Simulation summary

two-step (AB) thermal ALD of Mo on single-crystal Mo(110), A = Mo(C₆H₆)(CO)₃, B = O₃ (doses: 10 Pa for 2 s then 100 Pa for 10 s, with 5 s purges) was studied in a mean-field microkinetic model on RPBE//rev-vdW-DF2 (worse than guessing on published processes) (remark: this model missed its lab check; the model has no sink for the precursor's carbon, so any that stays limits growth; saturation is unsure, as dense layers rebuild the surface; no growth of Mo, with solid Mo4O11 favoured; that may be false, as this functional puts deposition too far uphill; the lack of growth may be false, as a ligand can't leave in the model), where its net GPC (Mo, 100 °C) equals 0.00 atoms/nm².

Within a mean-field microkinetic model on RPBE//rev-vdW-DF2 (worse than guessing on published processes), the thermal ALD cycle MoCl₄ → purge → Si₃H₈ → purge for Mo₃Si on the Si-terminated (110) surface of Mo₃Si (doses: 10 Pa for 2 s then 100 Pa for 10 s, with 5 s purges) (remark: this model missed its lab check; some by-products' volatility is assumed; no growth of Mo3Si; that may be false, as this functional puts deposition too far uphill) is found to have a net GPC (Mo, 100 °C) of 0.056 atoms/nm² and a net GPC (Si, 100 °C) of 0.11 atoms/nm².

thermal-mode ALD of MoSi₂, step 1 MoOCl₄, step 2 SiH₂I₂, on the Si-terminated tetragonal MoSi₂(112) growth surface (doses: 10 Pa for 2 s then 100 Pa for 10 s, with 5 s purges) was studied in a mean-field microkinetic model on optB88-vdW//rev-vdW-DF2 (worse than guessing on published processes) (remark: this model missed its lab check; some by-products' volatility is assumed; saturation is unsure, as dense layers rebuild the surface; no growth of MoSi2, with solid SiO2 favoured; that may be false, as this functional puts deposition too far uphill), where its net GPC (Mo, 100 °C) equals 0.00 atoms/nm², its net GPC (Si, 100 °C) equals 0.00 atoms/nm², its net GPC (Mo, 400 °C) equals 0.00 atoms/nm² and its net GPC (Si, 400 °C) equals 0.00 atoms/nm².